Calculated properties

r2SCAN-D4//ωB97X-D3(BJ) run on BF2 + F⁻ channel of DEA to gaseous BF3 (remark: not checked against measurements) finished: thermochemical reaction threshold ΔE(0 K) = 3.84 eV